DFT results

Crystal & Case & Theory & Remark & r(O-Zn) at the TS, bond formed [Å] & r(H-O) at the TS, bond formed [Å] & r(H-O) at the TS, bond broken [Å] & ν$_{imag}$ of the transition state (lower bound) [1/cm] \\
\hline
clean wurtzite ZnO(10$\bar{1}$0) surface & ligand transfer O* + Htfac → O-H* + tfac* (tfac = trifluoroacetylacetonate), which hands tfac to a top Zn atom (originally bonded to 3 O), 1.34 nm² supercell & r²SCAN+rVV10 & the saddle covers only a later part of the step; the saddle may be that of another motion & 3.26 & 0.99 & 2.32 & 38 \\